Simulation summary

Within PBE, ScAgC2 (space group P4/nmm) (external pressure of 6 GPa) is found to have a ΔV/V0 of -4.407 %.
Within LDA, KRbSn2O3 (space group R-3m) is found to have a theoretical E_gap of 0.84 eV.
ordered Ge0.375Si0.625 (space group Cmm2) (external pressure of 6 GPa) was studied in GFN1-xTB (tight binding), where its volume per atom equals 21.4 Å³ per atom.
VSi5C5Sn (space group Cm) was studied in PET-OMat-S (machine-learned potential), where its enthalpy of formation equals 0.20 eV/atom.